DFT results

Within PBE, the (100) surface of rutile VO2 [P42/mnm] (4.6 Å film) is found to have a surface energy per unit area of 0.59 J m⁻². The (110) facet of CoNi4Al5 [P4/m, #83] (film thickness 4.6 Å) was studied in MACE-MPA-0 (machine-learned potential), where its surface energy per unit area equals 2.22 J m⁻². The (11-20) facet of NaAgClBr [R3m, #160] (film thickness 4.1 Å) was studied in PET-OMAD-S (machine-learned potential), where its surface energy per unit area equals 0.22 J m⁻². The (111) facet of LaIn3 [Pm-3m, #221] (film thickness 5.4 Å) was studied in PBEsol+D3(BJ) (remark: doubtful: it includes the strain energy of another functional's geometry), where its surface energy per unit area equals 1.21 J m⁻². The (10-11) surface of hcp Rh [P63/mmc] (10.3 Å film) was studied in optB88-vdW (remark: doubtful: it includes the strain energy of another functional's geometry), where its surface energy per unit area equals 2.34 J m⁻². Within SevenNet-0 (machine-learned potential), the (001) facet of HfPdSi [Pnma, #62] (film thickness 11.3 Å) is found to have a surface energy per unit area of 1.92 J m⁻². Within rSCAN, the (11-20) facet of ScAlN2 [R-3m, #166] (film thickness 9.1 Å) (remark: doubtful: it includes the strain energy of another functional's geometry) is found to have a surface energy per unit area of 2.82 J m⁻². The (100) surface of LaSi2TaO8 [I-4m2] (6.9 Å film) was studied in PBE (remark: doubtful: it includes the strain energy of another functional's geometry), where its surface energy per unit area equals 0.38 J m⁻². The (100) facet of PbGeSSe [Pmn21, #31] (film thickness 6.1 Å) was studied in PET-OMAD-S (machine-learned potential), where its surface energy per unit area equals 0.51 J m⁻². The (10-10) facet of delafossite copper scandium oxide [R-3m, #166] (film thickness 3.7 Å) was studied in MACE-MPA-0 (machine-learned potential), where its surface energy per unit area equals 1.81 J m⁻². The (010) surface of PdSe2 [Pa-3] (12.5 Å film) was studied in PBE, where its surface energy per unit area equals 0.22 J m⁻². The (100) facet of Au3CuSn4 [C2/m, #12] (film thickness 16.1 Å) was studied in PBE (remark: doubtful: it includes the strain energy of another functional's geometry), where its surface energy per unit area equals 0.74 J m⁻².